DFT results

We ran AK13 on C18H14O2Se2 [P-1] (-1.5% biaxial strain in the (001) plane) (remark: doubtful) and found that its direction-averaged hole mass mh (harmonic mean) is 2.691 m0. When InGa6As4Sb3 [Cm] is calculated with PET-OMat-S (machine-learned potential), the lowest zone-center optical phonon frequency (negative if imaginary) is 39.00 cm^-1. We ran r2SCAN meta-GGA on Ti2TaCu6 [P6/mmm] and found that its average volume per atom is 13 Å³/atom. When W5Te8 [C2/m] is calculated with DFT (PBEsol), the E_f is 0.1 eV/atom.